{"formula": "YAgTe2", "sg": "P2/m, no. 10", "xc": "PBEsol", "electron effective mass [mₑ]": 0.27}
{"formula": "ZrOHI", "sg": "R-3m, no. 166", "xc": "TASK", "electron effective mass [mₑ]": 1.42}
{"formula": "ordered Mg0.5Zn0.5Se", "sg": "I-42d, no. 122", "xc": "GLLB-SC", "electron effective mass [mₑ]": 0.19}
{"formula": "Rb2HgGeSe4", "sg": "I-42m", "xc": "PBEsol+D3(BJ)", "electron effective mass [mₑ]": 0.39}
{"formula": "Zn2Ge2P2SbAs", "sg": "P1", "xc": "PBEsol", "remark": "doubtful", "electron effective mass [mₑ]": 0.05}
{"formula": "Mg2Ga2S2Se3", "sg": "P-3m1", "xc": "r2SCAN+D3(BJ)", "electron effective mass [mₑ]": 0.17}
{"formula": "MgPb2SnTe3S", "sg": "Pm, no. 6", "xc": "r2SCAN+rVV10", "remark": "doubtful: the gap is so narrow that the bands may be inverted", "electron effective mass [mₑ]": 0.13}
{"formula": "Ca2Mg2AsS2Cl", "sg": "Imm2, no. 44", "xc": "LDA", "electron effective mass [mₑ]": 0.23}
{"formula": "InGa2B2As5", "sg": "Imm2, no. 44", "xc": "r²SCAN", "electron effective mass [mₑ]": 0.22}
{"formula": "ordered Au2Sn0.5Si0.5S3", "sg": "Cm, no. 8", "xc": "PBEsol", "remark": "doubtful", "electron effective mass [mₑ]": 0.48}
{"formula": "Sr3PBr3", "sg": "Pm-3m, no. 221", "xc": "LDA", "electron effective mass [mₑ]": 0.34}
{"formula": "ordered ZnS0.25Se0.5Te0.25", "sg": "R3m, no. 160", "xc": "HSE06", "electron effective mass [mₑ]": 0.15}
{"formula": "Rb2CdF2I2", "sg": "I4/mmm, no. 139", "xc": "PBEsol", "electron effective mass [mₑ]": 0.37}
{"formula": "Sr2MgPbS4", "sg": "P2/m", "xc": "mBEEF", "electron effective mass [mₑ]": 0.42}
{"formula": "InAl3BN5", "sg": "R3m, no. 160", "xc": "PBEsol", "electron effective mass [mₑ]": 0.33}
{"formula": "BeZn3S4", "sg": "P-43m", "xc": "LDA", "electron effective mass [mₑ]": 0.25}
{"formula": "B2Al2NP3", "sg": "C2", "xc": "r²SCAN", "electron effective mass [mₑ]": 0.29}
{"formula": "Ga5P4As", "sg": "I-4", "xc": "PBEsol", "remark": "doubtful", "electron effective mass [mₑ]": 0.31}
{"formula": "Li2ScGaS4", "sg": "I-4, no. 82", "xc": "AM05", "electron effective mass [mₑ]": 0.79}
{"formula": "K2AgIrCl6", "sg": "P-3m1, no. 164", "xc": "r²SCAN", "electron effective mass [mₑ]": 1.21}
{"formula": "SrZnO2", "sg": "P3121, no. 152", "xc": "BEEF-vdW", "electron effective mass [mₑ]": 0.37}
{"formula": "Mg2PbZnSe4", "sg": "I-42m, no. 121", "xc": "PBEsol", "electron effective mass [mₑ]": 0.52}
{"formula": "KN3", "sg": "R-3m, no. 166", "xc": "rMS-RPBEl", "electron effective mass [mₑ]": 1.16}
{"formula": "Tl2CdF4", "sg": "I4/mmm, no. 139", "xc": "LDA", "electron effective mass [mₑ]": 0.54}
{"formula": "KSnSe2S", "sg": "P-1, no. 2", "xc": "HSE06", "remark": "doubtful: it relaxed to a cell whose proportions differ from the given one's by over 8%", "electron effective mass [mₑ]": 0.74}
{"formula": "ordered MgTe0.25S0.75", "sg": "P-43m, no. 215", "xc": "r²SCAN", "electron effective mass [mₑ]": 0.33}
{"formula": "GaSbSSe3", "sg": "P1", "xc": "r²SCAN", "electron effective mass [mₑ]": 0.77}
{"formula": "MgSbSe2Br", "sg": "C2/m, no. 12", "xc": "r²SCAN", "electron effective mass [mₑ]": 0.34}
{"formula": "Sn3TeSeI2", "sg": "Cm", "xc": "LDA", "electron effective mass [mₑ]": 0.23}
{"formula": "Zn3Ga2O6", "sg": "R3m, no. 160", "xc": "r²SCAN", "electron effective mass [mₑ]": 0.22}
{"formula": "YZn3N3", "sg": "P63/mmc, no. 194", "xc": "PBEsol", "electron effective mass [mₑ]": 0.13}
{"formula": "Rb2TeBrCl5", "sg": "Cm, no. 8", "xc": "r2SCAN+D3(BJ)-ATM", "remark": "doubtful", "electron effective mass [mₑ]": 0.61}